- La2IBr2 (space group C2/m): r2SCAN+rVV10 ρλ along the worst axis 143 ×10⁻¹⁶ Ω m², current spin polarisation P -2 %
- Fe3Sn2S2 (space group R-3m): DFT-r2SCAN ρλ along the worst axis 25.0 ×10⁻¹⁶ Ω m², current spin polarisation P 67 %
- WPd3Pt12 (space group P4/mmm): DFT-r2SCAN ρλ along the worst axis 20.7 ×10⁻¹⁶ Ω m², current spin polarisation P -3 %
- ordered ScMg0.5Zn0.5 (space group P4/mmm): DFT-r2SCAN ρλ along the worst axis 16.8 ×10⁻¹⁶ Ω m²
- Ti3Rh2Pt2 (space group C2/m): DFT-r2SCAN ρλ along the worst axis 20.6 ×10⁻¹⁶ Ω m²
- MgZnAl (space group P-62m): DFT-r2SCAN ρλ along the worst axis 11.4 ×10⁻¹⁶ Ω m²
- Sr2Ru2Si2C (space group C2/m): DFT-r2SCAN ρλ along the worst axis 53.9 ×10⁻¹⁶ Ω m²
- Sr3Ca4Au4 (space group Immm): DFT-r2SCAN ρλ along the worst axis 26.0 ×10⁻¹⁶ Ω m²
- Si2Te3 (space group P-31m): r2SCAN+rVV10 ρλ along the worst axis 49.9 ×10⁻¹⁶ Ω m²
- NdPt3B (space group P4mm): DFT-r2SCAN ρλ along the worst axis 31.3 ×10⁻¹⁶ Ω m²
- Ca3Zn4Ga4 (space group Immm): DFT-r2SCAN ρλ along the worst axis 29.3 ×10⁻¹⁶ Ω m²
- Hf2GaTe (space group Cmcm): r2SCAN+rVV10 ρλ along the worst axis 46.9 ×10⁻¹⁶ Ω m²